Simulation summary

Calculations on a top Cu atom (originally bonded to 3 Cl) carrying 1 dmae (the surface has 1 Cl fewer; dmae = 2-dimethylaminoethoxide) on (110)-oriented CuCl surface (1.60 nm^2 surface supercell) with r²SCAN+rVV10 (remark: the whole slab distorted, so it may not be the real surface) yield a net Bader charge on the Cu atom of 0.64 e, a total Bader charge on the ligands of -0.51 e, a Cu atom outward displacement of 0.26 Å, a shortest Cu–surface bond length of 2.18 Å and a residual coordination number of the Cu atom to the surface of 1.